| compound | symmetry | system | method | result |
|---|---|---|---|---|
| Si | Fd-3m | cleavage through a sheet of Ge on Si sites in the (111) plane, 1 Ge per 2 primitive in-plane unit cells (planar density 3.9 × 10¹⁴ cm⁻²), electrically neutral cell, fracture plane between layers initially 2.36 Å apart | r2SCAN | rigid separation energy (at a rigid opening of 2.2 Å) 2.956 J/m²; rigid separation energy (rigidly separated, far apart) 3.093 J/m² |
| Rh | Fm-3m | cleavage through a sheet of P on Rh sites in the (111) plane, 1 P per 4 primitive in-plane unit cells (planar density 4.0 × 10¹⁴ cm⁻²), electrically neutral cell, fracture plane between layers initially 2.19 Å apart | r2SCAN | rigid separation energy (rigidly separated, far apart) 3.912 J/m² |